DFT results

- indium monophosphide, N-O pair (NP–OP), Cs geometry, charge q = +1: RPBE at r2SCAN's lattice (remark: the structure may be metastable in r2SCAN) d_min(N–In) at the defect (64-atom host supercell, 1 k-point) 2.190 Å, average distance between the defect O and its 3 neighbouring In atoms in a supercell of 64 lattice sites sampled at a single k-point 2.242 Å